First-principles data

r2SCAN meta-GGA predicts that tetragonal InOF [P41212, no. 92] has an in-plane electron effective mass m*_ab of 0.32 m0 and an electron effective mass along c of 0.27 m0.
r2SCAN meta-GGA predicts that Y6N5 [C2/m] has a bare intraband plasma frequency ħω_p of 2.98 eV, a minimum unscreened ħω_p over polarizations of 2.85 eV, a lowest plasmon energy of 12.67 eV, an opaque-surface solar absorptance α_sol of 69 %, a T_lum (film thickness 10 nm) of 68 % and a width of the hyperbolic region of 0.00 eV.